Computed values

* HfNb7Si8O32 (I-42m, tetragonal): r2SCAN meta-GGA (remark: the magnetic order is undecided) maximum atomic magnetic moment μ_max 0.55 μ_B, volume magnetization μ_0M 0.02 T, energy by which FM order is favored over the best competing order -11 meV per magnetic atom
* Cd3BeTe4 (P-43m): HSE06+D3 cell volume per atom 30.0 Å3/atom
* ilmenite-type MnSnO3 (R-3, rhombohedral): HSE06 hybrid DFT theoretical bandgap 2.54 eV
* olivine Cd2GeO4: r2SCAN meta-GGA ΔE_f -1.56 eV per atom
* TiFePt2 (I4/mmm): r2SCAN meta-GGA lowest E_f (antisite pair) 0.86 eV
* intermetallic RbInBi (P4/nmm, tetragonal): r2SCAN+rVV10 ΔE_f -0.38 eV per atom
* SrMn3(PO4)3 (Imma, orthorhombic), V_Mn^{0} center: r2SCAN+U ΔM_tot per vacancy 5 μ_B
* Ag8CdZn15B8O32 (I-4, tetragonal): r2SCANh magnetic moment 0.00 μ_B/atom
* CdSb2Se4 (C2/m, monoclinic): r2SCAN meta-GGA cell volume per atom 28.5 Å3/atom
* post-perovskite MgGeO3 (Cmcm), interstitial Cl: r2SCAN, against HSE06's band edges donor level below the CBM 0.41 eV, acceptor ionization energy 4.32 eV, depth of the defect's deepest level from the nearer band edge 1.26 eV
* ZB InP: DFT (PBEsol) density 4.77 g cm⁻³, formation energy with respect to competing phases -143 meV/atom; vs experiment: density = 4.79 g/cm³ (cubic)
* copper tantalum oxide (Cu3Ta7O19) (P63/m, hexagonal): r2SCAN meta-GGA density 8.61 g cm⁻³, formation energy with respect to competing phases 20 meV/atom, energy of cohesion 6.86 eV per atom
* dysprosium thulium sulfide (Dy6TmS8) (Fm-3m, cubic): r2SCAN meta-GGA (remark: 4f moments left out) magnetic moment 0.00 μ_B/atom
* Sc2Mo3O12 (Pbcn): r2SCAN meta-GGA electron polaron level depth (E_CBM − ε_pol) 1.67 eV, self-trapping energy of the electron polaron 0.59 eV, energy gain from electron self-localization on a metal or metalloid atom 0.59 eV
* C6H8N4S (P21/c, monoclinic): r2SCAN+rVV10 theoretical bandgap 3.11 eV
* intermetallic VAu7 (110) (Fm-3m, cubic): r2SCAN+rVV10 work function Φ 4.94 eV